Calculated properties

r2SCAN+rVV10//rev-vdW-DF2 run on reaction MoO2(acac)2* → MoO(acac)2* + O* on Mo(321), acac: acetylacetonate (remark: this method puts whole depositions too far uphill) finished: reaction energy (each species adsorbed separately) = -2.02 eV
r2SCAN run on amorphous 1:3:2 indium-gallium-zinc oxide, Zn atom (bonded to 5 O; 3.61 Å from the defect) at an O vacancy (charge +2; the missing O was bonded to 2 Ga and 1 Zn; nearest metals Ga at 2.3 Å, Zn at 2.7 Å, Ga at 3.2 Å, Ga at 3.4 Å and Zn at 3.5 Å) (remark: such values missed their lab check; a learned potential made the glass) finished: quadrupole coupling C_Q of ⁶⁷Zn = 5.2 MHz, field-gradient asymmetry η = 0.84
B3LYP-D4/C-PCM run on H₃O⁺-assisted Si–O bond cleavage by HF in the low-k organosilicate cluster model Si(CH₃)(OH)₂-OSiH₃ in aqueous solution, 3 further explicit waters, etchant at 1 mol/L, its parts already together, associative path (remark: this method missed its lab check) finished: Gibbs energy rise at 25 °C (between the two points that set ωB97M-V's barrier) = 65.0 kJ/mol
ωB97X-D3(BJ) run on gaseous NHBr⁻, triplet, in loosely held pieces, anion of: bromohydridonitrogen finished: N-H distance = 1.050 Å, N-Br distance = 3.490 Å, Br-N-H angle = 0 degrees
PBE0-D3(BJ)/SMD//B3LYP-D4 run on Si–N bond cleavage by OH⁻ at Si(NH₂)₂-NH in the Si(NH₂)₂NH(SiH₂NH)₂ ring (silicon nitride cluster model) in aqueous solution, 3 further explicit waters, etchant at 1 mol/L, associative path (remark: this method missed its lab check; ωB97M-V's Si-N barriers are far below those from measured etch rates) finished: Gibbs energy barrier at 25 °C (largest rise from the reactants or any minimum reached first) = 64.6 kJ/mol, log10 of the Eyring rate per bond in s⁻¹ (25 °C, 1 mol/L of etchant) = 1.5
LAK on r2SCAN geometries run on low-density amorphous InGaZnO₄ (5.24 g/cm³), O atom (bonded to 2 In and 2 Zn; 2.70 Å from the defect) at an O vacancy holding one H (charge -1; as H on metal; the missing O was bonded to 2 In and 1 Ga; nearest metals In at 1.6 Å, In at 2.0 Å, In at 2.9 Å, In at 3.5 Å and Ga at 3.5 Å) (remark: such values missed their lab check; a learned potential made the glass; metals trap two of the electrons, and in HSE06 such forms are almost never as stable as charge +1) finished: quadrupole coupling C_Q of ¹⁷O = -2.15 MHz
B2GP-PLYP-D3(BJ)//ωB97X-D3(BJ) run on S⁻ + In channel in DEA to gaseous InS (remark: not checked against measurements) finished: thermochemical threshold energy at 0 K = 1.03 eV
transition-state theory on rev-vdW-DF2 on r2SCAN+rVV10 geometries run on organosilicate glass (SiCOH) in porous form (methyl:Si = 2:3, cell formula Si₂₇C₁₈O₄₅H₅₄), one H2O molecule (remark: the same calculation in r2SCAN+rVV10 missed its lab check on average over such films; the glass is a bond-switching model; uncertain by an order of magnitude or more; a real film may be far more permeable; in some cells one of the path's saddles is unconfirmed, so the barrier may be too low, or a lower path may be missing) finished: log10 of the permeability in mol/(m s Pa) (dilute gas, 200 °C, median over 5 cells) = -11.9, log10 of the permeability in mol/(m s Pa) (dilute gas, 400 °C, median over 5 cells) = -12.3
r2SCAN+rVV10 run on SrTiO₃ (perovskite, 4 f.u.) with Nd-for-Sr substitution (×2) and Sr vacancy (×1), lowest arrangement found, stress-free, space group Cm, pseudocubic axes a ≤ b ≤ c (remark: not checked against measurements; omits the quantum motion that keeps real SrTiO3 non-polar; includes local shifts around the defects) finished: mean polar displacement of Ti along a = 0.000 Å, mean polar displacement of Ti along b = 0.033 Å, mean polar displacement of Ti along c = 0.031 Å
scalar-relativistic ωB97M-V run on Ar + Ar system (two neutral atoms in free space), lowest electronic state found, relative to the separate atoms (remark: the same calculation in r2SCAN missed its lab check on noble gases' repulsion below 80 eV) finished: interaction energy (0.15 Å apart) = 11302.6 eV, interaction energy (0.2 Å apart) = 6498.3 eV, interaction energy (0.25 Å apart) = 4149.4 eV, interaction energy (0.3 Å apart) = 2862.1 eV, interaction energy (0.35 Å apart) = 1977.8 eV, interaction energy (0.4 Å apart) = 1406.4 eV
r2SCAN-D4/SMD//B3LYP-D4 with no outer waters and a literature proton hydration energy run on aqueous half-reaction [Cu(H2O)6]²⁺ + e⁻ ⇌ [Cu(H2O)4]⁺ + 2 H2O (remark: the same calculation in ωB97M-V/SMD missed its lab check; the method's mean absolute error on like measurements is 0.26 V) finished: standard reduction potential vs SHE = 0.31 V
B2GP-PLYP-D3(BJ)//ωB97X-D3(BJ) run on gas-phase dissociative electron attachment e⁻ + HiPr-amd → (CH3)2CHNC(CH3)NH⁻ + iPr, parent molecule: N,N'-diisopropylacetamidine (remark: not checked against measurements) finished: thermochemical threshold energy at 0 K = 1.37 eV
RPBE on r2SCAN+rVV10 geometries run on wurtzite-type AlN(0001) capacitor with Si-terminated CoSi₂(001) electrodes at zero bias, 8 cation planes thick, fluorite-type CoSi2 strained to fit the film, abrupt single-domain model (remark: the same calculation in r2SCAN+rVV10 missed its lab check; an electrode reconstructed; includes any change in the interface's bonding) finished: change in the electron barrier on polarization switching (pointing away from the electrode minus toward it) = -1.10 eV
LC-ωPBE-D3(BJ)/SMD//B3LYP-D4 run on the aqueous cleavage of the Zr-N bond of Zr(OH)3-NHZr(OH)3 (a cluster model of the oxidised surface of a nitride of Zr) by HF2⁻, 3 further explicit waters, etchant at 1 mol/L, a path on which the metal first binds the new group (remark: this method missed its lab check; rough, as its top isn't a saddle; the metal has fewer neighbors than in many solids, so may react far more easily than its film; the metal may hold too few waters; ωB97M-V's barriers on metals are below measured ones; forms with a further bridge, which can be much lower, were left out) finished: Gibbs energy barrier at 25 °C (largest rise from the reactants or any minimum reached first) = 70.5 kJ/mol, log10 of the Eyring rate per bond in s⁻¹ (25 °C, 1 mol/L of etchant) = 0.4
optB88-vdW//r2SCAN+rVV10 run on pristine TiN(100), reaction Si2Cl6 → Si(SiCl3)Cl2* + Cl*, 1.16 nm² cell (remark: r2SCAN+rVV10 missed its lab check on barriers; a lower path may exist; an unconfirmed saddle) finished: transition-state energy (relative to the separated reactants) = -2.86 eV
HSE06 run on self-trapped holes (a peroxide at charge +2) in amorphous In-Ga-Zn oxide (In:Ga:Zn = 1:1:4), on atoms within a few Å of an O site at the top of the valence band, originally bonded to Zn at 1.87 Å, Zn at 1.94 Å, Zn at 1.96 Å (remark: a learned potential made the glass; not checked against measurements, and a related check on crystals missed; a single hole may be bound too weakly; one site in one model; a lower form of another sort isn't counted) finished: effective correlation energy U = -1.29 eV
r2SCAN-D4/SMD//B3LYP-D4 run on the aqueous cleavage of the Si-Si bond of SiH(OSiH3)2-SiH3 (a cluster model of silicon's native oxide) by HF, 3 further explicit waters, etchant at 1 mol/L, associative path (remark: this method missed its lab check; in ωB97M-V/SMD it lies below a neighboring minimum, so is no barrier from that side) finished: Gibbs energy of the third transition state relative to the separated reactants (2 H transfers, 25 °C) = 58.0 kJ/mol
r2SCAN+rVV10 run on single Ru adatom at a B step (with a triangular microfacet) of Ru(0001), with Bi in every third edge site (remark: this method missed its lab check on metal adatoms; the adatom is metastable, as it's lower once it enters or rearranges the surface; the program warned about an electronic state; functionals disagree on its spin; the slab's magnetism may be an artefact; the added element's arrangement is assumed) finished: adsorption energy at the step's foot, from the free atom (negative if bound) = -5.817 eV
PBEsol on r2SCAN geometries run on orthorhombic Hf0.5Zr0.5O2 between W(001) electrodes with 6.0 more O per nm², model's 7 W atoms bonded to seven W and two O in the electrode in a stack (remark: atoms' shifts narrowly missed their lab check; one small model of the interface; the stack has a lower, rebuilt form) finished: mean initial-state W 4f binding-energy shift (relative to the mean line inside the electrode) = 0.57 eV, lowest initial-state W 4f binding-energy shift (relative to the mean line inside the electrode) = 0.23 eV, highest initial-state W 4f binding-energy shift (relative to the mean line inside the electrode) = 0.79 eV
r2SCAN+rVV10 run on HCl(ads) on bare β-phase Si₃N₄(0001), coverage 0.67 per nm², reacted: split into Cl (on Si) and H (on N), 1 Cl-H bond opened (remark: not checked against measurements; the surface is metastable, as it has a lower form; other products may be lower) finished: reactive adsorption energy from the gas (negative if exothermic) = -3.63 eV
HSE06 + Boltzmann transport with a constant mean free path run on YRh₂B₂C (I4/mmm), r2SCAN structure (remark: not checked against measurements) finished: transverse orbital magnetoresistance Δρ/ρ (averaged over three axes, with field times mean free path at 100 T nm) = 0.90 %, transverse orbital magnetoresistance Δρ/ρ (averaged over three axes, with field times mean free path at 1000 T nm) = 22 %, longitudinal orbital magnetoresistance Δρ/ρ (averaged over three axes, with field times mean free path at 100 T nm) = 0.25 %, longitudinal orbital magnetoresistance Δρ/ρ (averaged over three axes, with field times mean free path at 1000 T nm) = 7.8 %
r2SCAN+rVV10 run on fluorinated monoclinic HfO2(-111), with 18.3 F per nm², surface Hf atom (bonded to 4 F and 4 O; 2.3 Å below the adsorbate-free surface's top heavy atom) beside intact adsorbed MoO2Cl2, coverage 0.76 per nm² (remark: the surface is metastable, as it has a lower form; a bond of the surface opens) finished: shortest bond length Hf-F = 1.98 Å, longest bond length Hf-F = 2.21 Å, shortest bond length Hf-O = 2.07 Å, longest bond length Hf-O = 2.35 Å
HSE06 run on MgO (Fm-3m), vacancy of Mg, charge +1, spin 3/2, about C2v symmetry, nucleus: Mg with 6 O at 2.01 to 2.23 Å, 2.23 Å from the atom with the most spin, mean of 3 alike (remark: HSE06, which gave the structure, may spread the hole too far; the isotropic part lacks core polarization) finished: principal ²⁵Mg hyperfine value (smallest in size) = 1.35 MHz, principal ²⁵Mg hyperfine value (middle in size) = 2.17 MHz, principal ²⁵Mg hyperfine value (largest in size) = 2.18 MHz
r2SCAN+rVV10 run on α-cristobalite SiO₂(101) terminated by 4.9 non-geminal single silanol groups per nm², reaction O-SiCl3* + H2O + H2O → O-SiCl2(OH)* + HCl + H2O (co-reactant's ligand exchange; following O-H* + SiCl4 → O-SiCl3* + HCl; the grafted Si is bonded to one O of the surface), 1.63 nm² cell finished: zero-point correction to the activation barrier (from the adsorbed state) = -0.06 eV, zero-point correction to the transition-state energy (relative to the separated reactants) = 0.18 eV, zero-point correction to the co-adsorption energy of both molecules before reaction = 0.24 eV, zero-point correction to the reaction energy (from the separated reactants to the separated products) = -0.05 eV
LAK on r2SCAN geometries run on amorphous 3:1:2 indium-gallium-zinc oxide, O atom (bonded to 2 In, 1 Ga and 1 Zn; 3.30 Å from the defect) at an O vacancy (charge +2; the missing O was bonded to 1 In, 2 Ga and 1 Zn; nearest metals Zn at 2.0 Å, In at 2.1 Å, Ga at 2.2 Å, Ga at 2.3 Å and In at 3.7 Å) (remark: such values missed their lab check; a learned potential made the glass; includes a lasting rearrangement of the glass) finished: quadrupole coupling C_Q of ¹⁷O = -1.71 MHz
scalar-relativistic Hartree-Fock run on two-atom system of uncharged Ti and Pb in free space, lowest electronic state found, classical scattering by the repulsive part of the potential, by centre-of-mass energy (remark: not checked against measurements) finished: momentum-transfer cross section (at 100 eV) = 5.11 Å², momentum-transfer cross section (at 300 eV) = 3.07 Å², momentum-transfer cross section (at 1000 eV) = 1.64 Å², momentum-transfer cross section (at 3000 eV) = 0.871 Å²
r2SCAN run on Ba-doped m-ZrO₂ (P21/c), 3.12 cat% Ba, with 1.56% compensating O vacancies, clamped to the polar phase's (001) plane at -3% biaxial strain, in its own lowest orientation, one quasi-random Zr31BaO63 cell (remark: not checked against measurements) finished: mean static permittivity (at fixed strain) = 19.2, static permittivity normal to the film (at fixed strain, with its long axis along the film's normal and its twofold axis in the film's plane) = 16.9, mean optical permittivity = 4.88, lowest principal static permittivity (at fixed strain) = 16.5, middle principal static permittivity (at fixed strain) = 20.3, highest principal static permittivity (at fixed strain) = 20.9
ωB97X-D3(BJ) run on gaseous TaO2, name: tantalum dioxide finished: Hirshfeld charge on the Ta atom = 0.81 e, Hirshfeld charge on each O atom = -0.41 e, Hirshfeld spin population on the Ta atom = 1.03, Hirshfeld spin population on each O atom = -0.01
r2SCAN run on amorphous 2:2:1 indium-gallium-zinc oxide, O atom (bonded to 2 In and 1 Ga; 1.78 Å from the defect) at interstitial H (charge -1; as a hydroxyl; nearest metals In at 2.6 Å, In at 2.8 Å, In at 2.9 Å, Ga at 3.0 Å and In at 3.1 Å) (remark: such values missed their lab check; a learned potential made the glass; the structure isn't a minimum in HSE06; metals trap two of the electrons, and in HSE06 such forms are almost never as stable as charge +1; includes a lasting rearrangement of the glass) finished: quadrupole coupling C_Q of ¹⁷O = -3.98 MHz, field-gradient asymmetry η = 0.54
B2GP-PLYP-D3(BJ)//ωB97X-D3(BJ) run on gas-phase dissociation InMe2(OPh) → InMe(OPh) + CH3 (remark: not checked against measurements) finished: bond dissociation energy at 0 K = 2.60 eV
ωB97M(2)//PBE0-D3(BJ) run on the gas-phase reaction B(iPr)3 → BH(iPr)2 + propene (remark: the same calculation in ωB97M-V missed its lab check) finished: activation enthalpy at 298 K (one step) = 131.6 kJ/mol
LAK on r2SCAN geometries run on amorphous 3:1:1 indium-gallium-zinc oxide, O vacancy (charge +1; the missing O was bonded to 3 In and 1 Zn; nearest metals In at 2.1 Å, In at 2.3 Å, Zn at 2.6 Å, In at 2.7 Å and Zn at 2.9 Å) (remark: not checked against measurements; a learned potential made the glass; it may ionize in a larger cell; this form is never the stable one in HSE06) finished: standard deviation of the whole ESR pattern from In, Ga and H hyperfine splittings = 184.1 mT, standard deviation of the whole ESR pattern from In, Ga and H hyperfine splittings (without the nucleus that adds most) = 110.8 mT, participation ratio of the spin (as a share of a cell of about 170 atoms) = 0.134